DFT results

Q: What does HSE06 give for interstitial Fe in Si2ON2 in Cmc21 (remark: a lower state may be missing; this method missed its lab check on levels)?
A: The 300 K emission peak width (FWHM) for capture of a CBM electron by the +2 charge state is 0.64 eV.